Ag3Mg5 (space group Amm2)
functional: PBEsol
remark: doubtful
average DOS within approximately ±0.2 eV of the Fermi level: 0.278 states/eV per atom